DFT results

[r2SCAN+U] Mn₃In₃F₁₁ in No. 1: mass density = 4.70 g/cm^3, signed distance to the hull of all other phases (positive above) = 41 meV atom⁻¹
[HSE06 hybrid DFT] MgCdGe₂P₄ in No. 7: calculated bandgap = 2.03 eV
[r2SCAN meta-GGA] Ba₆Si in No. 14: maximum local magnetic moment = 0.11 μB, magnetization = 0.01 T, magnitude of the spin polarisation of the Fermi-level density of states = 48 %
[r2SCAN+rVV10] Nb₂MoO₇ in No. 15: ΔEf = -2.65 eV/atom
[r2SCAN meta-GGA] CrNb₅O₆ in No. 123: G = 144 GPa, Young's modulus E = 362 GPa
[r2SCAN meta-GGA] Nb₃Mn in No. 71: bulk modulus B0 = 197 GPa
[r2SCAN+rVV10] GeNb2O7 in Pnma: ΔEf = -2.57 eV/atom
[r2SCANh] CoFeO3 in R3c: maximum local magnetic moment = 3.87 μB, magnetization = 0.00 T, energy advantage of parallel spin alignment over the best alternative arrangement = -152 meV per magnetic atom
[r2SCAN meta-GGA] Sr2Sc2O5 in Cmcm: ΔEf = -3.42 eV/atom
[r2SCAN+U] BiCrGeO₅ in No. 55: mass density = 7.35 g/cm^3, signed distance to the hull of all other phases (positive above) = 2 meV atom⁻¹
[r2SCAN meta-GGA] Ca3Sc in Pbcm (remark: the magnetic order is undecided): maximum local magnetic moment = 0.47 μB, magnetization = 0.05 T, magnitude of the spin polarisation of the Fermi-level density of states = 5 %, energy advantage of parallel spin alignment over the best alternative arrangement = 0.0 meV per magnetic atom
[r2SCAN+U] CoMnFe₂V₂O₁₀ in No. 26: ΔEf = -1.98 eV/atom
[r2SCAN+rVV10] Ru3Bi5 in R-3m: mass density = 10.11 g/cm^3, signed distance to the hull of all other phases (positive above) = 308 meV atom⁻¹, cohesive energy Ec = 3.79 eV/atom, DOS(EF) = 0.81 per eV per atom
[HSE06 hybrid DFT] Zn₂PN₃ in No. 9: calculated minimum direct band gap = 4.07 eV
[r2SCAN meta-GGA] Zr₄TaNbN₆ in No. 189: ΔEf = -1.57 eV/atom
[r2SCAN meta-GGA] ZrNb3Fe8 in I-42d, (213) surface: surface formation energy = 2.68 J/m²
[HSE06 with spin-orbit coupling] thorium ditelluride in No. 189: SOC-induced band gap narrowing (HSE06) = 0.00 eV
[r2SCAN meta-GGA] Ba₂MgIrO₆ in No. 166, (011̄2) surface plane: ionization potential (IP) = 3.96 eV
[r2SCAN+rVV10] MnBi2 in P-3m1, (0001) surface: surface formation energy = 0.47 J/m²
[r2SCAN+rVV10] Ga₂Nb₃S₆ in No. 155: bulk modulus B0 = 38 GPa
[r2SCAN meta-GGA] Ti₅Ge in No. 63: ΔEf = -0.28 eV/atom
[r2SCAN meta-GGA] Hf₄FeC₃P₂ in No. 11, (001) surface plane: surface formation energy = 1.69 J/m²
[r2SCAN meta-GGA] zirconium digermanide in No. 63: bulk modulus B0 = 117 GPa
[r2SCAN+rVV10] MoH₂F₈ in No. 4: bulk modulus B0 = 16 GPa